HSE06 predicts that Fe₂Si₃ [P-3m1, no. 164] has a density of states within about 0.4 eV of the Fermi level of 0.458 states/eV per atom.
r²SCAN gives Sr substituting for La (next to 4 Al and 4 Mg) in MgLa3Al2 [P-3m1] (1 in 18) a density of states within about 0.4 eV of the Fermi level of 0.699 states/eV per atom.
OFR2 predicts that Ti₂Pt₂NiCuZn₂ [P-4m2, no. 115] has a density of states within about 0.4 eV of the Fermi level of 0.691 states/eV per atom.
AM05 predicts that Mo₃PdSe₈ [R-3, no. 148] has a density of states within about 0.4 eV of the Fermi level of 0.638 states/eV per atom, a spin polarisation near the Fermi level of -12.02 % and a largest spin moment on one atom of 1.243 μB.
GGA-PBEsol predicts that UMoN₄ [P4/mmm, no. 123] has a density of states within about 0.4 eV of the Fermi level of 0.608 states/eV per atom and a highest zone-centre vibration of the computed cell of 704.2 cm⁻¹.
GGA-PBEsol predicts that Ir₂₁AlCd₂ [Immm, no. 71] has a density of states within about 0.4 eV of the Fermi level of 0.882 states/eV per atom and an energy of mixing from Ir7Cd and Ir7Al in the Fm-3m structure of -10.91 meV/atom.
GGA-PBEsol gives CaPdAlGe [R3m, no. 160] a density of states within about 0.4 eV of the Fermi level of 0.466 states/eV per atom.
vdW-DF-C09 predicts that ordered In₀.₅Ga₀.₅Se₀.₁₂₅S₀.₁₂₅Te₀.₇₅ [Pm, no. 6] has a density of states within about 0.4 eV of the Fermi level of 0.390 states/eV per atom.
r2SCAN+rVV10 gives D019 WIr₃ a density of states within about 0.4 eV of the Fermi level of 0.526 states/eV per atom.
r2SCAN-L gives a neutral Ti vacancy (V_{Ti}) in CuTiZrS₄ [Imma, no. 74] (28-atom cell) a density of states within about 0.4 eV of the Fermi level of 0.222 states/eV per atom.
GGA-PBEsol predicts that Hf₃TiN [Pm-3m, no. 221] has a density of states within about 0.4 eV of the Fermi level of 0.896 states/eV per atom, a shear modulus (Hill average) of 94.48 GPa, a Young's modulus (Hill average) of 237.0 GPa, an elastic constant C11 of 277.8 GPa, an elastic constant C12 of 102.2 GPa and an elastic constant C44 of 99.20 GPa.
HSE06 predicts that a Ru substitutional on Mn (Ru_{Mn}) in PtMn [P4/mmm, no. 123] (1 in 16) (remark: doubtful: the run may have ended in a false, metastable or unconverged electronic or spin state) has a density of states within about 0.4 eV of the Fermi level of 0.304 states/eV per atom.
HSE06 gives a Cs substitutional on Ba (Cs_{Ba}) in double perovskite Ba₂TmNbO₆ (1 in 8) (remark: doubtful: the cells may be in different spin or electronic states, so their differences needn't come from the stated change) a density of states within about 0.4 eV of the Fermi level of 0.277 states/eV per atom.
BLYP gives a Pt substitutional on Pd (Pt_{Pd}) (next to 6 Sn and 3 Y) in YPdSn [P31m, no. 157] (1 in 9) a density of states within about 0.4 eV of the Fermi level of 0.409 states/eV per atom.
LDA gives an Ag substitutional on Mg (Ag_{Mg}) in MgYAu₂ [P6₃/mmc, no. 194] (1 in 8) a density of states within about 0.4 eV of the Fermi level of 0.529 states/eV per atom.
HISS predicts that ordered ScAs₀.₅Sb₀.₅ [P4/mmm, no. 123] has a density of states within about 0.4 eV of the Fermi level of 0.085 states/eV per atom.
mBEEF gives NbMo₂Al₁₂ [Cm, no. 8] a density of states within about 0.4 eV of the Fermi level of 0.398 states/eV per atom.
r2SCAN+D4 gives a neutral Cu vacancy (V_{Cu}) (next to 8 Cu and 2 Si) in CaCu₁₁Si [P-1, no. 2] (26-atom cell) a density of states within about 0.4 eV of the Fermi level of 0.319 states/eV per atom.
rev-vdW-DF2 predicts that Na substituting for Ti in Ti2C [I41/amd] (1 in 16) has a density of states within about 0.4 eV of the Fermi level of 0.644 states/eV per atom.
r²SCAN predicts that a Nb substitutional on Ti (Nb_{Ti}) in Sc₃Ti₂TaN₆ [C2/m, no. 12] (1 in 6) has a density of states within about 0.4 eV of the Fermi level of 0.325 states/eV per atom.
HSE06 gives Pd₅Cu₄ [I4/mmm, no. 139] a density of states within about 0.4 eV of the Fermi level of 0.448 states/eV per atom.
r2SCAN+D3(BJ)-ATM gives a Sc substitutional on La (Sc_{La}) in BaLaAl₂O₆ [Fm-3m, no. 225] (1 in 4) a density of states within about 0.4 eV of the Fermi level of 0.614 states/eV per atom.
HISS predicts that Ca₆ZnAl [C2/m, no. 12] has a density of states within about 0.4 eV of the Fermi level of 0.594 states/eV per atom.
r²SCAN gives a Ga substitutional on Zn (Ga_{Zn}) in YZnGe [P6₃/mmc, no. 194] (1 in 12) a density of states within about 0.4 eV of the Fermi level of 0.245 states/eV per atom.